Computed values

## SrAuCdGe2 in I-4m2
r2SCAN results
average DOS within approximately ±0.2 eV of the Fermi level: 0.218 states/eV per atom

## Ta$_3$NbN$_4$ in No. 44
r2SCAN results
average DOS within approximately ±0.2 eV of the Fermi level: 0.032 states/eV per atom